{"compound": "amorphous Al2O3 on amorphous InGaZnO4", "system": "O vacancy (charge 0; 0.2 Å into the amorphous InGaZnO4 from the interface; nearest its centre are Ga at 1.5 Å, Zn at 1.6 Å and Al at 2.2 Å) in a stack", "method": "PBEsol on HSE06 geometries", "remark": "atoms' shifts narrowly missed their lab check; one small model of the interface", "initial-state contribution to the defect-induced O 1s binding-energy shift of an atom 3.2 Å from the defect's center [eV]": -0.46, "initial-state O 1s core-level shift (CLS) in binding energy due to the defect for a single atom at 3.4 Å from its centre (lower in value of 2 inequivalent sites there) [eV]": -0.09, "defect-induced chemical shift of the oxygen 1s binding energy (initial state, one atom, higher-valued of 2 environments at 3.4 Å from the defect centre) [eV]": -0.03, "initial-state contribution to the defect-induced Zn 2p binding-energy shift of an atom 3.6 Å from the defect's center [eV]": 0.11, "initial-state contribution to the defect-induced O 1s binding-energy shift of an atom 3.8 Å from the defect's center [eV]": 0.32}